DFT results

formula, space group, functional, ρ(300 K) [μΩ-cm]
TaMoPt6, No. 187, PBEsol, 27.7